{"compound": "CoSi2 (cobalt disilicide)", "space_group": "Fm-3m, No. 225", "system": "freestanding 1.84 nm thick membrane with (111) surface orientation, made, 18-atomic-layer slab, both surfaces Si-terminated, unrelaxed spacing of 0.77 Å to the subsurface Co layer, ordered F adlayer (8.2 atoms/nm²) on the top surface, T = 300 K, transport along [1-21]", "method": "r2SCAN", "remark": "not checked against measurements; partly reconstructed from the ideal cut", "ballistic conductance per unit width for a Fermi level shift of -0.2 eV [G₀/nm]": 16.6, "ballistic conductance per unit width for a Fermi level shift of -0.1 eV [G₀/nm]": 16.6, "ballistic conductance per unit width for a Fermi level shift of +0.1 eV [G₀/nm]": 15.3, "ballistic conductance per unit width for a Fermi level shift of +0.2 eV [G₀/nm]": 14.2}
{"compound": "Ru (ruthenium)", "space_group": "P63/mmc, No. 194", "system": "freestanding 1.41 nm thick membrane with (10-10) surface orientation, made, 12 atomic layers thick, both Ru surface layers 0.78 Å above the subsurface layer as cut, current in the [0001] direction at 300 K", "method": "r2SCAN", "remark": "not checked against measurements; magnetic here, unlike the bulk, perhaps spuriously; functionals differ widely on its moments", "ballistic conductance per unit width for a Fermi level shift of -0.2 eV [G₀/nm]": 20.7, "ballistic conductance per unit width for a Fermi level shift of -0.1 eV [G₀/nm]": 20.0, "ballistic conductance per unit width for a Fermi level shift of +0.1 eV [G₀/nm]": 19.3, "ballistic conductance per unit width for a Fermi level shift of +0.2 eV [G₀/nm]": 19.9}
{"compound": "TaAs (tantalum arsenide)", "space_group": "I41md, No. 109", "system": "freestanding 1.17 nm thick membrane with (001) surface orientation, made, 8 atomic layers thick, inequivalent surfaces, Ta termination on top, T = 300 K, current ∥ the more conductive in-plane ⟨100⟩ axis", "method": "r2SCAN", "remark": "not checked against measurements; a lower magnetic state may have been missed; magnetic here, unlike the bulk, perhaps spuriously", "Sharvin conductance per unit width [G₀/nm]": 4.04, "ballistic electrical conductance divided by cross-section area [×10¹⁵ S/m²]": 0.267, "ballistic G/A as a fraction of the bulk value": 6.55, "bulk-normalized conductivity (CRTA, same τ as bulk)": 4.69, "G↑/(G↑ + G↓) in the ballistic limit (↑ = majority spin) [%]": 54}
{"compound": "TiSi", "space_group": "Pnma", "system": "free-standing 1.25 nm thick (001) film, 20 atomic layers, both faces Si/Ti-terminated and cut 1.13 Å above the next Si/Ti layer, 300 K, current along [100]", "method": "RPBE on rescaled r²SCAN geometries", "remark": "not checked against measurements", "ballistic conductance per unit width for a Fermi level shift of -0.2 eV [G₀/nm]": 4.23, "ballistic conductance per unit width for a Fermi level shift of -0.1 eV [G₀/nm]": 3.09, "ballistic conductance per unit width for a Fermi level shift of +0.1 eV [G₀/nm]": 3.71, "ballistic conductance per unit width for a Fermi level shift of +0.2 eV [G₀/nm]": 3.66}
{"compound": "NiAl (nickel monoaluminide)", "space_group": "Pm-3m, No. 221", "system": "freestanding 1.21 nm thick membrane with (110) surface orientation, made, 6 layers of atoms, upper face decorated with ordered hydrogen adatoms (8.6 nm⁻²), J ∥ [1-10], T = 300 K", "method": "PBEsol on rescaled r²SCAN geometries", "remark": "not checked against measurements", "ballistic conductance per unit width for a Fermi level shift of -0.2 eV [G₀/nm]": 10.1, "ballistic conductance per unit width for a Fermi level shift of -0.1 eV [G₀/nm]": 10.8, "ballistic conductance per unit width for a Fermi level shift of +0.1 eV [G₀/nm]": 11.8, "ballistic conductance per unit width for a Fermi level shift of +0.2 eV [G₀/nm]": 11.8}
{"compound": "Nb (niobium)", "space_group": "Im-3m, No. 229", "system": "freestanding 0.67 nm thick membrane with (111) surface orientation, made, 7 monolayers, 300 K, transport along [10-1]", "method": "PBEsol + non-self-consistent spin-orbit coupling on rescaled r²SCAN geometries", "remark": "not checked against measurements; functionals differ widely on its moments", "Sharvin conductance per unit width [G₀/nm]": 6.03, "ballistic electrical conductance divided by cross-section area [×10¹⁵ S/m²]": 0.704, "ballistic G/A as a fraction of the bulk value": 0.368, "bulk-normalized conductivity (CRTA, same τ as bulk)": 0.207}
{"compound": "TiN (titanium nitride)", "space_group": "Fm-3m, No. 225", "system": "freestanding 0.64 nm thick membrane with (100) surface orientation, made, 3 layers of atoms, upper face decorated with ordered oxygen adatoms (5.6 nm⁻²), J ∥ [001], T = 300 K", "method": "r2SCAN", "remark": "not checked against measurements; partly reconstructed from the ideal cut", "ballistic conductance per unit width for a Fermi level shift of -0.2 eV [G₀/nm]": 5.27, "ballistic conductance per unit width for a Fermi level shift of -0.1 eV [G₀/nm]": 5.72, "ballistic conductance per unit width for a Fermi level shift of +0.1 eV [G₀/nm]": 5.87, "ballistic conductance per unit width for a Fermi level shift of +0.2 eV [G₀/nm]": 6.05}
{"compound": "Mo (molybdenum)", "space_group": "Im-3m, No. 229", "system": "freestanding 3 nm thick membrane with (111) surface orientation, made, 33 monolayers, 300 K, transport along [10-1]", "method": "PBEsol on rescaled r²SCAN geometries", "remark": "not checked against measurements", "ballistic conductance per unit width for a Fermi level shift of -0.2 eV [G₀/nm]": 22.2, "ballistic conductance per unit width for a Fermi level shift of -0.1 eV [G₀/nm]": 22.4, "ballistic conductance per unit width for a Fermi level shift of +0.1 eV [G₀/nm]": 20.5, "ballistic conductance per unit width for a Fermi level shift of +0.2 eV [G₀/nm]": 22.3}
{"compound": "NbAs (niobium arsenide)", "space_group": "I41md, No. 109", "system": "freestanding 0.59 nm thick membrane with (001) surface orientation, made, 4 atomic layers thick, inequivalent surfaces, Nb-terminated top covered by an ordered oxygen overlayer at 8.3 atoms nm⁻², T = 300 K, current ∥ the more conductive in-plane ⟨100⟩ axis", "method": "r2SCAN", "remark": "not checked against measurements", "ballistic conductance per unit width for a Fermi level shift of -0.2 eV [G₀/nm]": 2.73, "ballistic conductance per unit width for a Fermi level shift of -0.1 eV [G₀/nm]": 3.25, "ballistic conductance per unit width for a Fermi level shift of +0.1 eV [G₀/nm]": 3.77, "ballistic conductance per unit width for a Fermi level shift of +0.2 eV [G₀/nm]": 3.81}
{"compound": "Cu (copper)", "space_group": "Fm-3m, No. 225", "system": "freestanding 0.62 nm thick membrane with (111) surface orientation, made, 3 layers of atoms, upper face decorated with ordered chlorine adatoms (9 nm⁻²), J ∥ [1-21], T = 300 K", "method": "r2SCAN", "remark": "not checked against measurements; the adsorbed atoms are so close that they probably repel and overlap", "Sharvin conductance per unit width [G₀/nm]": 8.47, "ballistic electrical conductance divided by cross-section area [×10¹⁵ S/m²]": 1.06, "ballistic G/A as a fraction of the bulk value": 0.939, "bulk-normalized conductivity (CRTA, same τ as bulk)": 0.793, "ballistic conductance relative to the clean film along the same crystal direction": 0.890}
{"compound": "W (tungsten)", "space_group": "Im-3m, No. 229", "system": "freestanding 0.67 nm thick membrane with (110) surface orientation, made, 3 layers of atoms, upper face decorated with ordered fluorine adatoms (7 nm⁻²), J ∥ [001], T = 300 K", "method": "r2SCAN", "remark": "not checked against measurements", "Sharvin conductance per unit width [G₀/nm]": 8.69, "ballistic electrical conductance divided by cross-section area [×10¹⁵ S/m²]": 1.00, "ballistic G/A as a fraction of the bulk value": 1.14, "bulk-normalized conductivity (CRTA, same τ as bulk)": 0.815, "ballistic conductance relative to the clean film along the same crystal direction": 0.787}
{"compound": "Ag (silver)", "space_group": "Fm-3m, No. 225", "system": "freestanding 0.71 nm thick membrane with (111) surface orientation, made, 3 monolayers, 300 K, transport along [1-21]", "method": "RPBE on rescaled r²SCAN geometries", "remark": "not checked against measurements", "ballistic conductance per unit width for a Fermi level shift of -0.2 eV [G₀/nm]": 7.82, "ballistic conductance per unit width for a Fermi level shift of -0.1 eV [G₀/nm]": 8.00, "ballistic conductance per unit width for a Fermi level shift of +0.1 eV [G₀/nm]": 8.20, "ballistic conductance per unit width for a Fermi level shift of +0.2 eV [G₀/nm]": 8.41}
{"compound": "MoP", "space_group": "P-6m2", "system": "free-standing 1.11 nm thick (0001) film, 7 atomic layers, both faces Mo-terminated, 300 K, current along [1-100]", "method": "PBEsol + non-self-consistent spin-orbit coupling on rescaled r²SCAN geometries", "remark": "not checked against measurements", "ballistic conductance per unit width for a Fermi level shift of -0.2 eV [G₀/nm]": 11.8, "ballistic conductance per unit width for a Fermi level shift of -0.1 eV [G₀/nm]": 11.5, "ballistic conductance per unit width for a Fermi level shift of +0.1 eV [G₀/nm]": 9.16, "ballistic conductance per unit width for a Fermi level shift of +0.2 eV [G₀/nm]": 9.25}
{"compound": "Al3Sc (scandium trialuminide)", "space_group": "Pm-3m, No. 221", "system": "freestanding 0.61 nm thick membrane with (100) surface orientation, made, 3 atomic layers, Al-terminated on both sides, T = 300 K, transport along [011]", "method": "r2SCAN", "remark": "not checked against measurements", "Sharvin conductance per unit width [G₀/nm]": 5.43, "ballistic electrical conductance divided by cross-section area [×10¹⁵ S/m²]": 0.687, "ballistic G/A as a fraction of the bulk value": 1.20, "bulk-normalized conductivity (CRTA, same τ as bulk)": 0.834}
{"compound": "Pt", "space_group": "Fm-3m", "system": "free-standing 0.23 nm thick (111) film, 1 atomic layer, 300 K, current along [10-1]", "method": "r²SCAN on rescaled PBEsol geometries", "remark": "not checked against measurements", "Sharvin conductance per unit width [G₀/nm]": 7.90, "ballistic electrical conductance divided by cross-section area [×10¹⁵ S/m²]": 2.69, "ballistic G/A as a fraction of the bulk value": 1.32, "bulk-normalized conductivity (CRTA, same τ as bulk)": 1.93}
{"compound": "CuAl2 (copper dialuminide)", "space_group": "I4/mcm, No. 140", "system": "freestanding 0.5 nm thick membrane with (100) surface orientation, made, 5-layer slab, Al-terminated on both sides, outermost Al–Al interlayer spacing 1.09 Å before relaxation, transport along [010] at 300 K", "method": "RPBE on rescaled r²SCAN geometries", "remark": "not checked against measurements", "Sharvin conductance per unit width [G₀/nm]": 8.30, "ballistic electrical conductance divided by cross-section area [×10¹⁵ S/m²]": 1.26, "ballistic G/A as a fraction of the bulk value": 1.34, "bulk-normalized conductivity (CRTA, same τ as bulk)": 1.13}
{"compound": "CoSi (cobalt monosilicide)", "space_group": "P213, No. 198", "system": "freestanding 0.66 nm thick membrane with (100) surface orientation, made, 12 atomic planes, top and bottom Co/Si-terminated and truncated 0.87 Å above the next Co/Si plane, ordered O adatoms on the top face at a coverage of 5.2 nm⁻², 300 K, in-plane transport along the less conducting <100> axis", "method": "PBEsol on rescaled r²SCAN geometries", "remark": "not checked against measurements", "Sharvin conductance per unit width [G₀/nm]": 2.50, "ballistic electrical conductance divided by cross-section area [×10¹⁵ S/m²]": 0.295, "ballistic G/A as a fraction of the bulk value": 3.90, "bulk-normalized conductivity (CRTA, same τ as bulk)": 2.64, "G↑/(G↑ + G↓) in the ballistic limit (↑ = majority spin) [%]": 60}
{"compound": "NbSi2 (niobium disilicide)", "space_group": "P6222, No. 180", "system": "freestanding 0.88 nm thick membrane with (0001) surface orientation, made, 4 monolayers, 300 K, transport along [11-20]", "method": "RPBE on rescaled r²SCAN geometries", "remark": "not checked against measurements", "ballistic conductance per unit width for a Fermi level shift of -0.2 eV [G₀/nm]": 6.36, "ballistic conductance per unit width for a Fermi level shift of -0.1 eV [G₀/nm]": 6.92, "ballistic conductance per unit width for a Fermi level shift of +0.1 eV [G₀/nm]": 6.96, "ballistic conductance per unit width for a Fermi level shift of +0.2 eV [G₀/nm]": 5.64}
{"compound": "Os (osmium)", "space_group": "P63/mmc, No. 194", "system": "freestanding 1.73 nm thick membrane with (0001) surface orientation, made, 8 monolayers, 300 K, transport along [11-20]", "method": "r2SCAN", "remark": "not checked against measurements", "ballistic conductance per unit width for a Fermi level shift of -0.2 eV [G₀/nm]": 27.9, "ballistic conductance per unit width for a Fermi level shift of -0.1 eV [G₀/nm]": 28.8, "ballistic conductance per unit width for a Fermi level shift of +0.1 eV [G₀/nm]": 30.1, "ballistic conductance per unit width for a Fermi level shift of +0.2 eV [G₀/nm]": 30.5}
{"compound": "IrAl", "space_group": "Pm-3m, No. 221", "system": "freestanding 0.45 nm thick membrane with (100) surface orientation, made, 3 atomic layers, Al-terminated on both sides, T = 300 K, transport along [011]", "method": "r2SCAN", "remark": "not checked against measurements", "Sharvin conductance per unit width [G₀/nm]": 5.34, "ballistic electrical conductance divided by cross-section area [×10¹⁵ S/m²]": 0.921, "ballistic G/A as a fraction of the bulk value": 3.01, "bulk-normalized conductivity (CRTA, same τ as bulk)": 2.13}
{"compound": "Ir (iridium)", "space_group": "Fm-3m, No. 225", "system": "freestanding 0.22 nm thick membrane with (111) surface orientation, made, conduction along [1-21] at 300 K, thickness of 1 atomic plane", "method": "r2SCAN", "remark": "not checked against measurements; the relaxation wasn't fully converged; magnetic here, unlike the bulk, perhaps spuriously", "ballistic conductance per unit width for a Fermi level shift of -0.2 eV [G₀/nm]": 8.58, "ballistic conductance per unit width for a Fermi level shift of -0.1 eV [G₀/nm]": 8.66, "ballistic conductance per unit width for a Fermi level shift of +0.1 eV [G₀/nm]": 8.81, "ballistic conductance per unit width for a Fermi level shift of +0.2 eV [G₀/nm]": 8.71}
{"compound": "Au (gold)", "space_group": "Fm-3m, No. 225", "system": "freestanding 1.75 nm thick membrane with (110) surface orientation, made, 12 monolayers, 300 K, transport along [1-10]", "method": "PBEsol on rescaled r²SCAN geometries", "remark": "not checked against measurements", "ballistic conductance per unit width for a Fermi level shift of -0.2 eV [G₀/nm]": 20.2, "ballistic conductance per unit width for a Fermi level shift of -0.1 eV [G₀/nm]": 21.1, "ballistic conductance per unit width for a Fermi level shift of +0.1 eV [G₀/nm]": 21.4, "ballistic conductance per unit width for a Fermi level shift of +0.2 eV [G₀/nm]": 21.2}
{"compound": "NiSi2 (nickel disilicide)", "space_group": "Fm-3m, No. 225", "system": "freestanding 0.72 nm thick membrane with (100) surface orientation, made, 5 atomic layers, Si-terminated on both sides, T = 300 K, transport along [011]", "method": "PBEsol on rescaled r²SCAN geometries", "remark": "not checked against measurements", "Sharvin conductance per unit width [G₀/nm]": 9.21, "ballistic electrical conductance divided by cross-section area [×10¹⁵ S/m²]": 0.993, "ballistic G/A as a fraction of the bulk value": 1.70, "bulk-normalized conductivity (CRTA, same τ as bulk)": 2.16}
{"compound": "Rh (rhodium)", "space_group": "Fm-3m, No. 225", "system": "freestanding 0.27 nm thick membrane with (110) surface orientation, made, 2 monolayers, 300 K, transport along [001]", "method": "r2SCAN", "remark": "not checked against measurements", "Sharvin conductance per unit width [G₀/nm]": 5.03, "ballistic electrical conductance divided by cross-section area [×10¹⁵ S/m²]": 1.45, "ballistic G/A as a fraction of the bulk value": 0.609, "bulk-normalized conductivity (CRTA, same τ as bulk)": 0.330}
{"compound": "MoSi2 (molybdenum disilicide)", "space_group": "I4/mmm, No. 139", "system": "freestanding 1.95 nm thick membrane with (001) surface orientation, made, 15-atomic-layer slab, both surfaces Si-terminated, unrelaxed spacing of 1.29 Å to the subsurface Mo layer, T = 300 K, transport along [110]", "method": "r2SCAN", "remark": "not checked against measurements", "ballistic conductance per unit width for a Fermi level shift of -0.2 eV [G₀/nm]": 5.72, "ballistic conductance per unit width for a Fermi level shift of -0.1 eV [G₀/nm]": 4.86, "ballistic conductance per unit width for a Fermi level shift of +0.1 eV [G₀/nm]": 5.27, "ballistic conductance per unit width for a Fermi level shift of +0.2 eV [G₀/nm]": 6.03}
{"compound": "Ni2Si (dinickel silicide)", "space_group": "Pnma, No. 62", "system": "freestanding 0.49 nm thick membrane with (100) surface orientation, made, 12-layer slab, Ni-terminated on both sides, outermost Ni–Ni interlayer spacing 0.63 Å before relaxation, transport along [010] at 300 K", "method": "r2SCAN", "remark": "not checked against measurements", "ballistic conductance per unit width for a Fermi level shift of -0.2 eV [G₀/nm]": 5.81, "ballistic conductance per unit width for a Fermi level shift of -0.1 eV [G₀/nm]": 5.12, "ballistic conductance per unit width for a Fermi level shift of +0.1 eV [G₀/nm]": 4.77, "ballistic conductance per unit width for a Fermi level shift of +0.2 eV [G₀/nm]": 4.69}
{"compound": "RuAl (ruthenium aluminide)", "space_group": "Pm-3m, No. 221", "system": "freestanding 1.94 nm thick membrane with (100) surface orientation, made, 13 atomic layers, Al-terminated on both sides, T = 300 K, transport along [011]", "method": "r2SCAN", "remark": "not checked against measurements", "Sharvin conductance per unit width [G₀/nm]": 25.3, "ballistic electrical conductance divided by cross-section area [×10¹⁵ S/m²]": 1.01, "ballistic G/A as a fraction of the bulk value": 0.744, "bulk-normalized conductivity (CRTA, same τ as bulk)": 0.749}
{"compound": "WSi2", "space_group": "I4/mmm", "system": "free-standing 1.78 nm thick (101) film, 18 atomic layers, both faces Si-terminated and cut 0.99 Å above the next W layer, 300 K, current along [1-1-1]", "method": "r2SCAN", "remark": "not checked against measurements", "ballistic conductance per unit width for a Fermi level shift of -0.2 eV [G₀/nm]": 8.60, "ballistic conductance per unit width for a Fermi level shift of -0.1 eV [G₀/nm]": 8.19, "ballistic conductance per unit width for a Fermi level shift of +0.1 eV [G₀/nm]": 6.65, "ballistic conductance per unit width for a Fermi level shift of +0.2 eV [G₀/nm]": 5.40}
{"compound": "NbP (niobium phosphide)", "space_group": "I41md, No. 109", "system": "freestanding 0.67 nm thick membrane with (100) surface orientation, made, 4 monolayers, 300 K, transport along [001]", "method": "PBEsol on rescaled r²SCAN geometries", "remark": "not checked against measurements", "ballistic conductance per unit width for a Fermi level shift of -0.2 eV [G₀/nm]": 1.46, "ballistic conductance per unit width for a Fermi level shift of -0.1 eV [G₀/nm]": 1.69, "ballistic conductance per unit width for a Fermi level shift of +0.1 eV [G₀/nm]": 3.06, "ballistic conductance per unit width for a Fermi level shift of +0.2 eV [G₀/nm]": 2.82}
{"compound": "TiSi2 (titanium disilicide)", "space_group": "Fddd, No. 70", "system": "freestanding 1.24 nm thick membrane with (010) surface orientation, made, a < b < c, 18 atomic layers thick, both surfaces Si-terminated, cut 0.72 Å above the next Ti plane, T = 300 K, transport along [10-1]", "method": "RPBE on rescaled r²SCAN geometries", "remark": "not checked against measurements", "Sharvin conductance per unit width [G₀/nm]": 7.35, "ballistic electrical conductance divided by cross-section area [×10¹⁵ S/m²]": 0.456, "ballistic G/A as a fraction of the bulk value": 0.793, "bulk-normalized conductivity (CRTA, same τ as bulk)": 0.570}
{"compound": "Ru2Si", "space_group": "Pnma", "system": "free-standing 0.62 nm thick (001) film, 10 atomic layers, both faces Si-terminated and cut 0.24 Å above the next Ru layer, 300 K, current along [100]", "method": "RPBE on rescaled r²SCAN geometries", "remark": "not checked against measurements", "ballistic conductance per unit width for a Fermi level shift of -0.2 eV [G₀/nm]": 5.10, "ballistic conductance per unit width for a Fermi level shift of -0.1 eV [G₀/nm]": 4.37, "ballistic conductance per unit width for a Fermi level shift of +0.1 eV [G₀/nm]": 6.01, "ballistic conductance per unit width for a Fermi level shift of +0.2 eV [G₀/nm]": 5.94}
{"compound": "Pd2Si", "space_group": "P-62m", "system": "free-standing 0.65 nm thick (11-20) film, 10 atomic layers, unlike faces with the top one Pd-terminated and cut 0.44 Å above the next Pd layer, 300 K, current along [0001]", "method": "PBEsol on rescaled r²SCAN geometries", "remark": "not checked against measurements", "ballistic conductance per unit width for a Fermi level shift of -0.2 eV [G₀/nm]": 5.20, "ballistic conductance per unit width for a Fermi level shift of -0.1 eV [G₀/nm]": 5.23, "ballistic conductance per unit width for a Fermi level shift of +0.1 eV [G₀/nm]": 4.21, "ballistic conductance per unit width for a Fermi level shift of +0.2 eV [G₀/nm]": 3.85}